Calculated properties

## bare Ru(0001) surface, reaction Mo(cht)(CO)3 → Mo(cht)(CO)2* + CO* (Mo(cht)(CO)3 = tricarbonyl(cycloheptatriene)molybdenum), 1.01 nm² cell, gas at 10 Pa
transition-state theory on optB88-vdW//r2SCAN+rVV10 results
remark: r2SCAN+rVV10 missed its lab check on sticking probabilities; a higher saddle may lie on the way; a lower path may exist; the adsorbed molecule has a nearly broken bond
log10 of the rate constant of the reaction from the adsorbed state in s⁻¹ (250 °C): 6.8